Calculated properties

[r2SCAN meta-GGA] scandium at the [1-10] tilt Σ11 (113) symmetric coincidence-site-lattice grain boundary in FCC Ir, substitutional at an Ir site 2.3 Å from the GB plane, one solute per 0.86 nm² (remark: this method missed its lab check): impurity segregation energy with respect to the substitutional position in bulk Ir (negative = attractive) = 0.00 eV
[r2SCAN meta-GGA] oxygen at the coincidence-lattice interface of iridium (111) with the (0001) face of β-phase Si3N4, 1 solute per 1.60 nm², 25:3 surface unit cell match, twist angle 30°, Si3N4 strain 3.2% and 3.2% (remark: not checked against measurements; an idealized interface, with no sites tried inside the Si3N4): min E_seg vs. substitutional solute in bulk Ir (E_seg < 0: segregation favored) = -3.92 eV